{"compound": "Hf2CN", "space_group": "R-3m", "system": "+1% uniaxial strain along [100]", "method": "CHGNet 0.3.0 (machine-learned potential)", "V/N [Å³/atom]": 12}
{"compound": "GeS2", "system": "2D form", "method": "DFT (PBE)", "a [Å]": 3.515, "mean nearest-neighbour distance [Å]": 2.264, "vertical height h between the lowest and highest atoms [Å]": 2.855}
{"compound": "Cs2SnICl5", "space_group": "I4mm, No. 107", "system": "under biaxial strain of +1.5% in the (100) plane", "method": "DFT (PBE)", "harmonic average of the effective mass of holes over crystal directions [m_0]": 1.329, "strain energy [meV/atom]": 0.503, "mean biaxial stress (tension positive) [GPa]": 0.213}
{"compound": "Ca4GeN4", "space_group": "P21/c, No. 14", "system": "+3% equibiaxial strain in (010), other strain components zero", "method": "DFT (PBEsol)", "electron effective mass m* [m_0]": 0.31}